First-principles data

[PET-OMat-S (machine-learned potential)] WTiO5 (Amm2), -1.2% biaxial strain in the (001) plane: strain energy = 6.356 meV/atom, average in-plane stress (tensile positive) = -6.425 GPa